DFT results

Within mBEEF, Sc2SiGe in Pm (remark: doubtful: it includes the strain energy of another functional's geometry) is found to have a formation energy referenced to the Cmcm phases of ScSi and ScGe of 14.30 meV atom⁻¹.